{"formula": "single Sb atom adsorbed on Si(111) with a monolayer of H (one atop each top-layer Si atom)", "case": "unreacted with the surface", "xc": "PBEsol", "remark": "the same calculation in r2SCAN+rVV10 missed its lab check; rests on an intact structure that is metastable against reacting with the surface", "adatom binding energy E_b, free-atom reference (positive = bound) [eV]": 0.13}